| formula | system | method | ¹³C Fermi contact term a [MHz] | axial component b of the carbon-13 hyperfine tensor (A∥ = a + 2b) [MHz] | local spin population from Voronoi analysis [electrons] |
|---|---|---|---|---|---|
| 4H-carborundum | Sc-F pair (Sc_Si–F_i), 4H polytype, charge +1, spin 1/2, on the quasi-cubic site of Si, about Cs symmetry, nucleus: C with 4 Si at 1.87 to 1.90 Å, 2.75 Å from the atom with the most spin, mean of 2 alike | PBEsol on HSE06 geometries | 7.92 | 6.58 | 0.060 |
| cubic diamond (carbon) | In on a lattice site (In_C), charge +1, spin 1, about C3v symmetry, nucleus: C with 3 C at 1.48 to 1.50 Å and 1 In at 1.93 Å, with the most spin, mean of 3 alike | PBEsol on HSE06 geometries | 10.5 | 16.0 | 0.268 |